Calculated properties

[optB88-vdW//rev-vdW-DF2] CH3CH2CH2 adsorbed on Ru(10-15) (remark: the same calculation in rev-vdW-DF2 missed its lab check): formation energy (against CH4(g) and H2(g)) = 1.01 eV
[r2SCAN+rVV10] dehydrated amorphous SiO2 surface exposing strained silicon atoms and bearing 1.4 free OH groups per square nanometer, Si atom (in H5Si2; bonded to 3 H and Si) of reacted Si2H6 (split into H5Si2 (on O) and H (on Si)), coverage 0.69 per nm² (remark: one small patch, and a learned potential made the glass; the surface is metastable, as it has a lower form; other products may be lower): shortest bond length Si-H = 1.48 Å, longest bond length Si-H = 1.49 Å, bond length Si-Si = 2.33 Å, height above the adsorbate-free surface's top heavy atom = 0.3 Å